DFT results

With HISS, we obtain for interstitial O in β-Ga2O3 (space group C2/m) (net spin 1 μB at charge +1 and 0 μB at charge 0) (remark: the host also self-traps holes; from an extrapolated curve; such barriers missed their lab check, and real ones can be far lower) a classical hole capture barrier at charge 0 from the configuration coordinate diagram of 0.02 eV. Calculations on the C–Na complex (C_Si–Na_i) in diamond cubic Si (space group No. 227) (total magnetic moment 0 μB for q = +1 and 1 μB for q = 0) with r2SCAN (remark: a lower electronic state was found; one charge is never the lowest (negative U); the pair isn't bound at some charges; one vibration describes it poorly; such barriers missed their lab check, and real ones can be far lower) yield a classical hole capture barrier at charge 0 from the configuration coordinate diagram of 0.12 eV. Calculations on Tc on Ga's site in zinc-blende GaAs (space group F-43m) (net spin 1 μB at charge +1 and 0 μB at charge 0) with HSE06 (remark: such barriers missed their lab check, and real ones can be far lower) yield a classical hole capture barrier at charge 0 from the configuration coordinate diagram of 0.01 eV and a Marcus hole-capture barrier, q = 0 of 0.01 eV. With DD-r2SCAN, we obtain for N on O's site next to a vacancy of Zn in wurtzite ZnO (space group P63mc) (net spin 0 μB at charge +3 and 1 μB at charge +2, in a metastable form at charge +2) (remark: it has rearranged away from the named sites; the same atoms are lower as another defect; one charge is never the lowest (negative U); such barriers missed their lab check, and real ones can be far lower) a classical hole capture barrier at charge +2 from the configuration coordinate diagram of 0.01 eV. Calculations on the Sn–vacancy complex (Sn_In–V_O) in c-In2O3 (In site, CN = 6 (O), d_avg = 2.19 Å, M = 1 μB (q = +2), 0 μB (q = +1)) with DD-r2SCAN (remark: one charge is never the lowest (negative U); the pair isn't bound at some charges; from an extrapolated curve; such barriers missed their lab check, and real ones can be far lower) yield a height of the crossing point above the initial-state minimum in the configuration coordinate diagram, electron capture at q = +2 of 0.03 eV and a nonradiative electron capture barrier in the Marcus approximation, charge state +2 before capture of 0.01 eV. Calculations on Bi on the Sn site in rutile SnO2 (total magnetic moment 0 μB for q = +1 and 1 μB for q = 0) with DD-r2SCAN (remark: from an extrapolated curve; such barriers missed their lab check, and real ones can be far lower) yield a height of the crossing point above the initial-state minimum in the configuration coordinate diagram, electron capture at q = +1 of 0.00 eV, a nonradiative electron capture barrier in the Marcus approximation, charge state +1 before capture of 0.00 eV and a Marcus hole-capture barrier, q = 0 of 0.88 eV. With HISS, we obtain for the C–H complex (C_O–H_i) in corundum (Al2O3) (total magnetization (μB): 1 for q = +2, 0 for q = +1, metastable minimum for q = +2) (remark: one charge is never the lowest (negative U); such barriers missed their lab check, and real ones can be far lower) a classical hole capture barrier at charge +1 from the configuration coordinate diagram of 0.09 eV and a Marcus hole-capture barrier, q = +1 of 0.04 eV. With r2SCAN, we obtain for the S–vacancy complex (S_O–V_O) in monoclinic HfO2 (3-fold Hf-coordinated O site (mean distance 2.08 Å) and 3-fold Hf-coordinated O site (mean distance 2.08 Å), total magnetic moment 1 μB for q = +3 and 0 μB for q = +2, metastable configuration for q = +2) (remark: it has rearranged away from the named sites; one charge is never the lowest (negative U); such barriers missed their lab check, and real ones can be far lower) a height of the crossing point above the initial-state minimum in the configuration coordinate diagram, electron capture at q = +3 of 1.73 eV. Calculations on the B–Cu complex (B_Si–Cu_i) in low quartz (SiO2) (total magnetic moment 1 μB for q = +1 and 0 μB for q = 0) with HISS (remark: from an extrapolated curve; such barriers missed their lab check, and real ones can be far lower) yield a classical hole capture barrier at charge 0 from the configuration coordinate diagram of 1.07 eV. Calculations on Mn on Y's site in cubic Y2O3 (space group Ia-3) (on the Y site with 6 O neighbours at a mean 2.28 Å, net spin 3 μB at charge +1 and 4 μB at charge 0) with DD-r2SCAN (remark: the carrier changes its orbital on the way; from an extrapolated curve; such barriers missed their lab check, and real ones can be far lower) yield a height of the crossing point above the initial-state minimum in the configuration coordinate diagram, electron capture at q = +1 of 1.70 eV. Calculations on Cr on the La site in hexagonal La2O3 (space group No. 164) (total magnetic moment 3 μB for q = 0 and 4 μB for q = -1) with HISS (remark: one vibration describes it poorly; from an extrapolated curve; such barriers missed their lab check, and real ones can be far lower) yield a height of the crossing point above the initial-state minimum in the configuration coordinate diagram, electron capture at q = 0 of 0.09 eV. Calculations on the W–vacancy complex (W_In–V_Ga) in ZnGaInO4 (space group No. 10) (ordered cation arrangement, at the In site with 6 O nearest neighbours, mean distance 2.19 Å, net magnetization 0 μB in charge state 0 and 1 μB in charge state -1, metastable structure in charge state 0) with HSE06 (remark: the same atoms are lower as another defect; such barriers missed their lab check, and real ones can be far lower) yield a height of the crossing point above the initial-state minimum in the configuration coordinate diagram, electron capture at q = 0 of 0.23 eV and a classical hole capture barrier at charge -1 from the configuration coordinate diagram of 1.30 eV. Calculations on the F–H complex (F_i–H_i) in hexagonal GaN (total magnetic moment 0 μB for q = +2 and 1 μB for q = +1) with HISS (remark: the same atoms are lower as another defect; a lower electronic state was found; it has rearranged away from the named sites; one vibration describes it poorly; the carrier changes its orbital on the way; such barriers missed their lab check, and real ones can be far lower) yield a classical hole capture barrier at charge +1 from the configuration coordinate diagram of 0.68 eV. With HSE06, we obtain for N on O's site in rhombohedral LaAlO3 (space group R-3c) (net spin 1 μB at charge +2 and 2 μB at charge +1, in a metastable form at charge +1) (remark: one charge is never the lowest (negative U); a lower electronic state was found; from an extrapolated curve; such barriers missed their lab check, and real ones can be far lower) a height of the crossing point above the initial-state minimum in the configuration coordinate diagram, electron capture at q = +2 of 0.06 eV, a nonradiative electron capture barrier in the Marcus approximation, charge state +2 before capture of 0.07 eV and a Marcus hole-capture barrier, q = +1 of 1.75 eV. Calculations on Pt on Al's site in wurtzite AlN (space group P63mc) (net spin 2 μB at charge -1 and 1 μB at charge -2) with r2SCAN (remark: from an extrapolated curve; such barriers missed their lab check, and real ones can be far lower) yield a height of the crossing point above the initial-state minimum in the configuration coordinate diagram, electron capture at q = -1 of 0.92 eV and a classical hole capture barrier at charge -2 from the configuration coordinate diagram of 2.21 eV. With r2SCAN, we obtain for Cr on Cd's site in zinc-blende CdTe (space group F-43m) (net spin 4 μB at charge 0 and 5 μB at charge -1) (remark: the carrier changes its orbital on the way; such barriers missed their lab check, and real ones can be far lower) a height of the crossing point above the initial-state minimum in the configuration coordinate diagram, electron capture at q = 0 of 0.00 eV, a nonradiative electron capture barrier in the Marcus approximation, charge state 0 before capture of 0.00 eV and a Marcus hole-capture barrier, q = -1 of 1.43 eV. With HSE06, we obtain for Ir on Ti's site in rutile TiO2 (space group P42/mnm) (net spin 3 μB at charge +2 and 2 μB at charge +1) (remark: depends on the cell's size; the host also self-traps holes; such barriers missed their lab check, and real ones can be far lower) a classical hole capture barrier at charge +1 from the configuration coordinate diagram of 0.01 eV and a Marcus hole-capture barrier, q = +1 of 0.01 eV. With DD-r2SCAN, we obtain for Mg on the Zr site in monoclinic ZrO2 (space group No. 14) (total magnetic moment 1 μB for q = -1 and 0 μB for q = -2) (remark: one charge is never the lowest (negative U); the host also self-traps holes; from an extrapolated curve; such barriers missed their lab check, and real ones can be far lower) a classical hole capture barrier at charge -2 from the configuration coordinate diagram of 0.01 eV and a Marcus hole-capture barrier, q = -2 of 0.00 eV. With HISS, we obtain for Fe on the Si site in 3C-SiC (space group No. 216) (total magnetic moment 4 μB for q = 0 and 5 μB for q = -1) (remark: such barriers missed their lab check, and real ones can be far lower) a height of the crossing point above the initial-state minimum in the configuration coordinate diagram, electron capture at q = 0 of 1.28 eV, a nonradiative electron capture barrier in the Marcus approximation, charge state 0 before capture of 1.42 eV and a Marcus hole-capture barrier, q = -1 of 0.48 eV. With HSE06, we obtain for Os on the In site in zinc blende InP (total magnetic moment 0 μB for q = +1 and 1 μB for q = 0) (remark: from an extrapolated curve; such barriers missed their lab check, and real ones can be far lower) a height of the crossing point above the initial-state minimum in the configuration coordinate diagram, electron capture at q = +1 of 0.04 eV. Calculations on Cr on the Ge site in rutile GeO2 (total magnetic moment 2 μB for q = 0 and 3 μB for q = -1) with DD-r2SCAN (remark: such barriers missed their lab check, and real ones can be far lower) yield a height of the crossing point above the initial-state minimum in the configuration coordinate diagram, electron capture at q = 0 of 1.43 eV, a nonradiative electron capture barrier in the Marcus approximation, charge state 0 before capture of 1.51 eV, a classical hole capture barrier at charge -1 from the configuration coordinate diagram of 0.20 eV and a Marcus hole-capture barrier, q = -1 of 0.18 eV. Calculations on Sb on the Si site in Si2N2O (space group No. 36) (total magnetic moment 1 μB for q = 0 and 0 μB for q = -1) with HSE06 (remark: such barriers missed their lab check, and real ones can be far lower) yield a height of the crossing point above the initial-state minimum in the configuration coordinate diagram, electron capture at q = 0 of 0.92 eV, a nonradiative electron capture barrier in the Marcus approximation, charge state 0 before capture of 0.78 eV and a Marcus hole-capture barrier, q = -1 of 0.74 eV. With HISS, we obtain for the Al–C complex (Al_Si–C_Si) in beta-Si3N4 (total magnetization (μB): 1 for q = 0, 0 for q = -1, metastable minimum for q = 0) (remark: from an extrapolated curve; such barriers missed their lab check, and real ones can be far lower) a classical hole capture barrier at charge -1 from the configuration coordinate diagram of 0.05 eV. Calculations on a vacancy of O next to a vacancy of Zr in HfZrO4 (space group Pc) (on the O site with 2 Hf + 1 Zr neighbours at a mean 2.11 Å, net spin 0 μB at charge +2 and 1 μB at charge +1, in a metastable form at charge +2) with r2SCAN (remark: a lower electronic state was found; one charge would lose its carrier to a band; one vibration describes it poorly; the host also self-traps holes; such barriers missed their lab check, and real ones can be far lower) yield a classical hole capture barrier at charge +1 from the configuration coordinate diagram of 0.60 eV.